## Ni2La3N3P2(100) slab [I4/mmm], d_slab = 3.8 Å
r2SCAN+rVV10 results
WF: 2.56 eV

## AlNiP, thin film exposing the (110) face, thickness t ≈ 12 Å (ordered-cell indices)
DFT-PBEsol results
WF: 4.48 eV

## Al3NiY(010) slab [Pnma], d_slab = 6.0 Å
DFT (r2SCAN) results
WF: 4.02 eV

## CoMo2W2(010) slab [Cm], d_slab = 6.3 Å
DFT-PBEsol results
WF: 4.08 eV

## RuY2Ca(110) slab [P4/mmm], d_slab = 12.0 Å
DFT (r2SCAN) results
WF: 3.12 eV

## NiSiP2(11-20) slab [P3m1], d_slab = 6.9 Å
DFT (r2SCAN) results
WF: 5.35 eV

## Zr3Ti2N5 [I4/mmm], (110) surface, 8.9 Å film
hybrid DFT (HSE06) results
WF: 1.95 eV

## AlTa3(010) slab [Cmcm], d_slab = 4.7 Å
DFT-PBEsol results
WF: 4.57 eV

## Rh8Nb(110) slab [I4/mmm], d_slab = 11.4 Å
hybrid DFT (HSE06) results
WF: 4.74 eV

## NiHf2Ge2(010) slab [C2/m], d_slab = 7.8 Å
DFT (LDA) results
WF: 4.29 eV

## Al2VHf3C2(11-20) slab [P3m1], d_slab = 6.3 Å
DFT (r2SCAN) results
WF: 3.30 eV

## TiAuAl [P63/mmc], (11-20) surface, 4.4 Å film
HSE12s results
WF: 4.66 eV